{"compound": "PtPb4", "space_group": "P4/nbm", "system": "(001) surface", "method": "PET-MAD (on structures that it relaxed, not DFT)", "MLIP activation barrier Ea for H2S dissociation from the gas phase at MLIP-optimized geometries [eV]": 0.54, "MLIP activation barrier Ea for dissociation of adsorbed H2S at MLIP-optimized geometries [eV]": 0.72}